Computed values

Formula & System & Functional & Remark & s contribution to the local spin moment in the PAW sphere [electrons] & p-orbital spin population in the atom's PAW sphere [electrons] \\
\hline
low-density amorphous InGaZnO$_4$ (5.53 g/cm³) & O atom (neighbours Zn at 1.98 Å (which has 4 O), Zn at 2.02 Å (4 O), In at 2.17 Å (5 O), In at 2.18 Å (6 O); 2.42 Å from the defect) at interstitial H (charge 0; as H on metal; nearest metals Zn at 1.8 Å, Zn at 1.8 Å, Zn at 3.4 Å, Zn at 3.4 Å and Ga at 3.5 Å) & LAK on r2SCAN geometries & a learned potential made the glass; this form is never the stable one in HSE06 & 0.005 & 0.078 \\